Computed values

| compound | space group | theory | density of states within about 0.2 eV of the Fermi level [states/eV per atom] | mean Fermi velocity [10⁵ m/s] |
|---|---|---|---|---|
| tetragonal ZnAg | I4$_1$/amd, No. 141 | HSE12s | 0.228 | 13.41 |